Formula & Symmetry & experiment & Theory & Result \\
\hline
orthorhombic Ti4CaBa3O12 & Pmm2 & - & r²SCAN & calculated least direct gap 2.75 eV \\
B1 magnesium selenide & - & density 4.27 g/cm³ (halite type); MgSe (zinc blende, F-43m): band gap 4.05 eV (300 K) & HSE06 & calculated least direct gap 3.55 eV; density 4.20 g/cm³; energy above competing phases 16 meV/atom \\
rhombohedral Ag2GeWO6 & R-3 & - & r²SCAN & calculated least direct gap 2.32 eV \\
triclinic Ti3Sc2Ca3O12 & P1 & - & HSE06 & calculated least direct gap 4.31 eV \\